DFT results

Calculations on Cu₃Co₃Pt₂ (No. 21) with EAM (force field) (remark: doubtful: the cell and its end members may not have kept one structure) yield a mixing enthalpy with respect to I4/mmm PtCu₃ and I4/mmm PtCo₃ of -0.137 meV atom⁻¹.